crystal	space group	system	method	remark	result	experiment
Cs₅NiO₂(O₂)₂	P1̄, No. 2	-	r²SCAN+U	-	K0 27 GPa	-
PbTb₅Te₅	C2/m, No. 12	(001)-oriented surface	r²SCAN+rVV10	-	WF 4.10 eV	-
Tb₂MgNi₆Al₈Si	Cmmm, No. 65	-	r2SCAN	-	ρ(300 K) 12.8 μΩ·cm	-
Sn₄As	R3̄m, No. 166	-	r2SCAN	-	net spin moment 0.00 Bohr magnetons per atom	-
Mg₁₀N	C2/m, No. 12	-	r2SCAN	-	ρ(300 K) 12.0 μΩ·cm	-
CdAl₂SiN₄	Pmn2₁, No. 31	-	r²SCAN+rVV10	-	crystal density 4.70 g/cm³; formation energy ΔEcp relative to the most competing phases 24 meV atom⁻¹; cohesive energy (E_coh) 5.31 eV atom⁻¹	-
Tb₃ThC₂	R3̄m, No. 166	-	vdW-DF-cx	-	crystal density 8.94 g/cm³; formation energy ΔEcp relative to the most competing phases 18 meV atom⁻¹; density of states at the Fermi level 1.19 per eV per atom	-
Sb₂TeSeS	R3m, No. 160	-	r²SCAN+rVV10	-	formation energy -0.23 eV atom⁻¹	-
defect chalcopyrite CoGa₂S₄	-	(110)-oriented surface	r2SCAN	may be polar	specific surface energy 0.74 J/m²	-
VCr₂MnAl	R3m, No. 160	temperature: 300	r2SCAN	without scattering by spins	largest eigenvalue of κ_lat (r2SCAN, phonon BTE, T = 300 K) 44.84 W/(m K); average LTC at room temperature excluding isotope scattering, from r2SCAN Boltzmann transport calculations 46.47 W/(m K); aa component of the lattice thermal conductivity tensor at room temperature (BTE with r2SCAN force constants) 44.84 W/(m K); component of the lattice thermal conductivity tensor along b at room temperature (DFT-r2SCAN, BTE) 44.84 W/(m K); lattice thermal conductivity along [001] at room temperature obtained by solving the BTE with r2SCAN force constants 41.20 W/(m K)	-
Be₂Ge₃O₈	C2/m, No. 12	-	HSE06	-	theoretical minimum direct energy gap 4.86 eV	-
LaSiAsPH	Pca2₁, No. 29	temperature: 300	Boltzmann equation in r²SCAN	-	average κL at room temperature (BTE, r2SCAN) 7.21 W/(m K); lattice thermal conductivity along the least conductive direction at room temperature (r2SCAN) 4.38 W/(m K); ratio of the largest to the smallest principal lattice thermal conductivity at room temperature calculated with r2SCAN 2.3; mode-averaged phonon linewidth normalized by frequency at room temperature with the r2SCAN meta-GGA 1.2 %; relative coherence contribution to the lattice thermal conductivity at room temperature (BTE, r2SCAN) 1.72 %	-
PbMg₂O₄	P4₁22, No. 91	temperature: 300, mass of: Pb, mass: 72.6	Boltzmann equation in PET-MAD, on a structure that the potential relaxed and DFT didn't, with Pb's mass set to 72.6	-	κC/(κP + κC) at room temperature (MLIP-based phonon BTE, mass substitution on one element) 4.03 %; proportion of heat-carrying phonon scattering due to 4-phonon interactions at room temperature (Peierls-Boltzmann equation, machine-learning force field, one element assigned a different mass) 2.4 %; mean free path above which phonons carry half of the heat at room temperature (Boltzmann transport equation, machine-learned potential, altered mass for one element) 108.2 nm; κL along a at room temperature (MLIP + BTE, one element's mass changed) 13.45 W/(m K); lattice thermal conductivity along the b axis at room temperature from the Boltzmann transport equation using a machine-learning potential with the atomic mass of one element changed 13.45 W/(m K); phonon thermal conductivity in the c direction at room temperature from the Boltzmann transport equation using a machine-learned interatomic potential, with one element's mass altered 14.38 W/(m K)	-
TiFeIrAl	F4̄3m, No. 216	-	HSE06	-	theoretical minimum direct energy gap 1.76 eV	-
Sm₂O₂(O₂)	C2/m, No. 12	-	r2SCAN	4f moments left out	net spin moment 0.00 Bohr magnetons per atom	-
SeOClF	Pca21	-	r²SCAN+D4	-	theoretical band-gap energy 3.93 eV	-
Pb4AsP3	P-1	-	Boltzmann equation in r²SCAN+rVV10	-	relative coherence contribution to the lattice thermal conductivity at room temperature (BTE, r2SCAN) 4.66 %; max-to-min anisotropy ratio of the phonon thermal conductivity at room temperature from r²SCAN BTE calculations 2.09; minimum over directions of the lattice thermal conductivity κl at room temperature from r2SCAN Boltzmann transport 0.79 W/(m K); r2SCAN BTE mode-averaged phonon linewidth normalized by frequency at room temperature 1.73 %; average κL at room temperature (BTE, r2SCAN) 1.30 W/(m K)	-
Mg₅Sn₃(CN₂)₂N₆	R3̄m, No. 166	-	r2SCAN	-	cell volume per atom 11.0 A^3/atom	-
CoOs2As4P2	P-1	-	r2SCAN	-	crystal density 9.41 g/cm³; formation energy ΔEcp relative to the most competing phases 33 meV atom⁻¹; cohesive energy (E_coh) 4.72 eV atom⁻¹	-
Sc₁₅Ru₂₀In₄Ga	I4/m, No. 87	(110)-oriented surface	r2SCAN	-	specific surface energy 1.90 J/m²	-
Li₇V₂O₆F₃	Cmcm, No. 63	-	r²SCAN+U	the magnetic order is undecided	net spin moment 0.11 Bohr magnetons per atom	-
half-Heusler MnPtSb	-	-	r2SCAN	-	crystal density 10.30 g/cm³; formation energy ΔEcp relative to the most competing phases -40 meV atom⁻¹; cohesive energy (E_coh) 4.43 eV atom⁻¹; density of states at the Fermi level 0.30 per eV per atom	density = 10.38 g/cm³ (C1b, slowly cooled from 850 C, ordered)
Ca₃ReN₃	P6₃/m, No. 176	-	r2SCAN	the magnetic order is undecided	net spin moment 0.29 Bohr magnetons per atom	-
Y4NiRh3BiTe3	R3m	temperature: 300	r²SCAN+rVV10	-	largest eigenvalue of κ_lat (r2SCAN, phonon BTE, T = 300 K) 4.01 W/(m K); average LTC at room temperature excluding isotope scattering, from r2SCAN Boltzmann transport calculations 3.95 W/(m K); r2SCAN BTE 4ph share of heat-carrying phonon scattering at room temperature 7.0 %; thermal-conductivity-weighted median phonon mean free path at room temperature from r2SCAN BTE calculations 26.6 nm; aa component of the lattice thermal conductivity tensor at room temperature (BTE with r2SCAN force constants) 3.87 W/(m K); component of the lattice thermal conductivity tensor along b at room temperature (DFT-r2SCAN, BTE) 3.87 W/(m K)	-
Co₃PtH₂	R3̄m, No. 166	-	r2SCAN	-	net spin moment 0.83 Bohr magnetons per atom	-
Fe3CoSi4	P31	(11-22) surface	r2SCAN	-	specific surface energy 2.25 J/m²	-
Sc₁₁TiO₁₆	I4/mmm, No. 139	-	r2SCAN	-	K0 197 GPa	-
MgCd₇Te₁₆	P1̄, No. 2	temperature: 900, bands: hse06, carriers: electrons, doping: 19	AMSET without the carriers' screening of phonons (r²SCAN's bands fitted to HSE06's, with spin-orbit coupling)	-	Seebeck coefficient calculated with AMSET at 900 K and an electron concentration of 10¹⁹ cm⁻³ -464 μV/K; maximum n-type power factor at 900 K (AMSET) 13.6 μW/(cm K²); AMSET power factor at 900 K and optimal electron doping along the most favourable axis 15.4 μW/(cm K²); AMSET n-type PF_best/PF_worst at 900 K and the optimal doping for the best axis 1.2; peak n-type ZT at 900 K with an assumed lattice thermal conductivity 0.97	-
Ag₂RhIrS₄	P3̄m1, No. 164	(101̄0)-oriented surface	r2SCAN	-	ionization energy 5.36 eV	-
Ti₂NbB₆	P6/mmm, No. 191	-	r2SCAN	-	net spin moment 0.00 Bohr magnetons per atom	-
HfSn₂O₄	P4₂/mbc, No. 135	temperature: 900, bands: hse06, carriers: holes, doping: 19	r²SCAN's bands fitted to HSE06's (with spin-orbit coupling)	-	Eg of the adopted band structure in HSE06 with spin-orbit interaction 2.65 eV	-
CuInP₂Se₆	P3̄1c, No. 163	-	HSE06+D3	-	net spin moment 0.00 Bohr magnetons per atom	-